Crystal & Symmetry & Method & Remark & Mean electron effective mass [m_e] \\
\hline
orthorhombic UO₂(OH)₂·H₂O & Pnc2, no. 30 & r2SCAN+rVV10 & or more & 50.00 \\